Q: What does r2SCAN give for monoclinic CrTi₆S₁₂ (C2/m, monoclinic)?
A: The B_0 is 53 GPa.